DFT results

compound  symmetry  functional  remark  result
IrLu on amorphous ZrO2  -  r2SCAN  a learned potential made the glass  work function of the separated electrode 3.24 eV; unrelaxed interfacial separation energy per unit area 3.89 J/m2
Ti<sub>5</sub>Si<sub>3</sub> on an In<sub>2</sub>AsP(110) substrate  -  r2SCAN  -  interfacial energy 0.298 J/m2
Nb<sub>2</sub>CS<sub>2</sub>–α-In<sub>2</sub>Se<sub>3</sub> monolayer (tetrahedral In down) interface  -  r²SCAN+rVV10 with HSE06 band edges  this method failed a lab check: a barrier's change between two contacts, against spectra  n-type Schottky barrier height 1.31 eV; p-type Schottky barrier height 0.224 eV
scheelite-type CaWO<sub>4</sub>(001)/tetragonal SrMoO<sub>4</sub>(001) interface  -  r²SCAN+rVV10  -  interface separation energy 1.44 J/m2; d<sub>min</sub> (film–substrate) 2.43 Å; interface dipole potential 0.493 eV
trigonal Ti<sub>4</sub>GaC<sub>5</sub>  P3m1, No. 156  r2SCAN  -  enthalpy of formation -0.48 eV/atom
cubic SrZrO<sub>3</sub>(100)/B1 LiF(100) interface  -  r²SCAN+rVV10  -  interface separation energy 1.05 J/m2; d<sub>min</sub> (film–substrate) 2.00 Å; interface dipole potential 0.708 eV
hexagonal Lu<sub>6</sub>CuSn<sub>2</sub>  P-62m, No. 189  r²SCAN+rVV10  -  volume 25.0 Å^3/atom
cubic LaPd<sub>3</sub>(110)/B3 AlSb(110) interface  -  r²SCAN+rVV10  this method failed a lab check: work of separation  interface separation energy 2.32 J/m2